First-principles data

Task: estimate the optB88-vdW//rev-vdW-DF2 result for the reaction Ru(CH2CHCH2)2(cod)(g) + 39/2 O2(g) → Ru(s) + 14 CO2(g) + 11 H2O(g) (cod: 1,5-cyclooctadiene) (remark: this method missed its lab check, putting depositions too far uphill).
Answer: E_elec(products) − E_elec(reactants) -81.30 eV, reaction free energy at 200 °C with each gas at 1 bar -83.97 eV, reaction free energy at 300 °C with each gas at 1 bar -84.61 eV and reaction free energy at 400 °C with each gas at 1 bar -85.27 eV

Q: What does optB88-vdW//rev-vdW-DF2 give for the reaction MoF6(g) + 2 NH3(g) → Mo(s) + N2(g) + 6 HF(g) (remark: this method missed its lab check, putting depositions too far uphill)?
A: The E_elec(products) − E_elec(reactants) is 3.42 eV, the reaction free energy at 200 °C with each gas at 1 bar is 0.52 eV, the reaction free energy at 300 °C with each gas at 1 bar is -0.04 eV and the reaction free energy at 400 °C with each gas at 1 bar is -0.59 eV.